L12 NbRh3(110) grown on rhombohedral LaAlO3(10-14) | r²SCAN+rVV10 (remark: this method failed a lab check: work of separation) | W_sep 2.39 J m-2
AlGaAs2–a-ErPrO3 interface | r²SCAN with hybrid band edges (remark: a learned potential made the glass; this method failed its lab check; 4f levels left out) | electron barrier height 1.055 eV | hole barrier height 2.40 eV
cubic CuI(110)/cubic ZnTe(110) | r²SCAN+rVV10 with dielectric-dependent hybrid r²SCAN band edges (remark: not checked against measurements) | valence band discontinuity ΔEv (positive if higher in CuI) -0.07 eV | conduction band discontinuity ΔEc (positive if higher in CuI) 0.57 eV
NbTl/a-HfSiO4 gate stack | r2SCAN (remark: a learned potential made the glass; this method failed a lab check: effective work function on HfO₂) | Φm,eff 4.229 eV
W5Si3-structured W5Si3(101) covered by Ag(001) | r²SCAN+rVV10 | W_sep 2.44 J m-2 | adhesion work (no more than twice the surface energy of the metal) 2.44 J m-2 | Young contact angle θY 27 degrees | interfacial separation 2.02 angstrom
tetragonal TaP(101)/cubic MnO(100) | r²SCAN+rVV10 with HSE06 band edges (remark: this method failed a lab check: a barrier's change between two metals on one substrate) | electron Schottky barrier 1.27 eV | hole Schottky barrier 1.74 eV
monolayer WSi2N4 in contact with 1T-TaSe2 | r²SCAN+rVV10 | unrelaxed work of adhesion 0.307 J m-2 | interfacial spacing 3.347 angstrom | WF of the contact 4.824 eV
HfNBr/SnS bilayer | HSE06 with r²SCAN's spin-orbit shift | theoretical bandgap of SnS 2.126 eV | theoretical bandgap of HfNBr 2.972 eV
Bi substituting for Si at the NiSi(001)/Si(001) interface, 1.12×10¹⁴ per cm² | r2SCAN (remark: a lone dopant may differ; an idealized interface; this method failed its lab check) | change in electron barrier height upon doping -0.10 eV
NiAs on CdTe(001) | r2SCAN | interface energy 0.85 J m-2
4H-SiC–a-La0.8Al0.2O1.5 interface | r²SCAN with hybrid band edges (remark: a learned potential made the glass; this method failed a lab check: barrier for electrons) | electron barrier height 0.526 eV
As substituting for Ge at the interface between GeO2 and the Ge(111) substrate, 1.79×10¹⁴ per cm² | HSE06 (remark: a nearly equal site gives another shift; includes band bending; an idealized interface; this method failed its lab check) | dopant-induced potential step at the GeO2/Ge interface (positive when GeO2 bands rise relative to Ge) -0.62 eV
Cmcm HfGe2(010) on F-43m SiC(110) | r²SCAN+rVV10 with HSE06 band edges (remark: this method failed a lab check: a barrier's change between two metals on one substrate) | electron Schottky barrier 0.46 eV | hole Schottky barrier 1.76 eV
rhombohedral Y2C(10-14) grown on orthorhombic ZnAs(100) | r²SCAN+rVV10 | smallest cross-interface atomic separation 1.96 angstrom | interface dipole potential step ΔV -2.01 eV
RuZn3 on Ge(001) | r2SCAN | interface energy 0.95 J m-2
tetragonal LaOF(101) grown on body-centered cubic Mo(110) | r²SCAN+rVV10 (remark: an idealized interface; this method failed its lab check) | relaxed-ion interfacial 1/C -2.5 m²/F | static EOT adder with relaxed ions -0.9 angstrom
TiAl3-type NbGa3(001) grown on trigonal HfS2(0001) | r²SCAN+rVV10 | smallest cross-interface atomic separation 2.51 angstrom | interface dipole potential step ΔV -0.72 eV
X2 oxyorthosilicate-structured Y2SiO5(001) covered by Pb(001) | r²SCAN+rVV10 with HSE06 band edges | electron Schottky barrier 3.39 eV
PtTeSe/MoSSe bilayer | r²SCAN+rVV10 with HSE06 band edges | conduction band discontinuity ΔEc (positive if higher in PtTeSe) -0.804 eV
TiRh3/GaN(0001) Schottky junction | r²SCAN with HSE06 band edges (remark: this method failed its lab check) | electron Schottky barrier 0.99 eV | hole Schottky barrier 2.16 eV
monolayer α-In2Se3 (octahedral In down) on NbN(100) | r²SCAN+rVV10 with HSE06 band edges (remark: the sheet didn't stay whole; this method failed a lab check: a barrier's change between two contacts, against spectra) | electron Schottky barrier -0.443 eV | hole Schottky barrier 1.98 eV
tetragonal Ba2SnO4(001)/tetragonal InGaSb2(001) [zincblende (100)] | r²SCAN+rVV10 with HSE06 band edges | valence band discontinuity ΔEv (positive if higher in Ba2SnO4) -2.82 eV | conduction band discontinuity ΔEc (positive if higher in Ba2SnO4) 1.48 eV
NiP3/AlGaN2(0001) Schottky junction | r²SCAN with HSE06 band edges (remark: this method failed its lab check) | electron Schottky barrier 1.78 eV | hole Schottky barrier 2.40 eV
rhombohedral Te4O9(0001) grown on hexagonal BeO(0001)A | r²SCAN+rVV10 | W_sep 0.75 J m-2 | smallest cross-interface atomic separation 2.36 angstrom | interface dipole potential step ΔV 0.62 eV
Pm-3m YPd3(110) on Fd-3m Gd2Ti2O7(110) | r²SCAN+rVV10 (remark: this method failed a lab check: work of separation) | W_sep 1.24 J m-2
PtSeS on PtSe2 | r²SCAN+rVV10 with HSE06 band edges | conduction band discontinuity ΔEc (positive if higher in PtSeS) -0.366 eV
orthorhombic HfSi2(001) grown on orthorhombic GdAlO3(001) | r²SCAN+rVV10 | smallest cross-interface atomic separation 2.05 angstrom | interface dipole potential step ΔV 0.73 eV
orthorhombic V2B3(010) grown on WC-type ZrTe(10-10) | r²SCAN+rVV10 | W_sep 1.76 J m-2 | smallest cross-interface atomic separation 2.56 angstrom | Φ(V2B3) − Φ(ZrTe) -0.53 eV
trigonal CaIr2P2(0001) grown on rhombohedral RbHoO2(0001) | r²SCAN+rVV10 | W_sep 0.41 J m-2 | smallest cross-interface atomic separation 3.53 angstrom | interface dipole potential step ΔV 2.83 eV
NaCl-type LiI(110) grown on trigonal La2O3(0001) | r²SCAN+rVV10 | W_sep 0.68 J m-2 | smallest cross-interface atomic separation 1.82 angstrom | interface dipole potential step ΔV 0.63 eV
junction between Ge and Si0.375Ge0.625, coherently strained to (110)-oriented Ge | HSE06 + SOC | conduction band discontinuity ΔEc (positive if higher in Si0.375Ge0.625) -0.056 eV | valence band discontinuity ΔEv (positive if higher in Ge) 0.243 eV | theoretical bandgap of Ge 0.716 eV | theoretical bandgap of Si0.375Ge0.625 0.903 eV
junction between Zn0.25Cd0.75S and Zn0.25Cd0.375Mg0.375S, coherently strained to (001)-oriented Zn0.25Cd0.75S | HSE06 + SOC | conduction band discontinuity ΔEc (positive if higher in Zn0.25Cd0.375Mg0.375S) 0.499 eV | valence band discontinuity ΔEv (positive if higher in Zn0.25Cd0.75S) 0.211 eV | theoretical bandgap of Zn0.25Cd0.75S 2.310 eV | theoretical bandgap of Zn0.25Cd0.375Mg0.375S 3.020 eV